{"compound": "ScHf5N6", "space_group": "C2/m", "method": "DFT-r2SCAN", "density [g/cm³]": 12.26, "formation energy ΔEcp relative to the most competing phases [meV atom⁻¹]": 14, "cohesive energy [eV atom⁻¹]": 7.35, "DOS at the Fermi level [per eV per atom]": 0.28}